First-principles data

When Ta9Au2 in I4/mmm is calculated with DFT-r2SCAN, the crystal density is 17.14 g/cm3, the energy above the convex hull of competing phases is 16 meV/atom, the cohesive energy is 7.15 eV atom⁻¹ and the D(E_F) is 0.95 per eV per atom.
When interstitial H in CoGe2 in Cmce is calculated with DFT-r2SCAN, the binding energy E_b of one inserted H atom is -0.74 eV, the excess volume of the cell with one added H atom over the pristine cell is 5.6 Å³ and the M_tot(host cell + one H atom) − M_tot(host cell) is 0.00 μ_B.
When Tc2Ga3Si in P4mm is calculated with DFT-r2SCAN, the ΔE_f is -0.29 eV atom⁻¹.
We ran DFT-r2SCAN on a B31 nickel monosilicide(0 1 2) slab (without spin polarization) and found that its specific surface energy is 1.81 J/m2.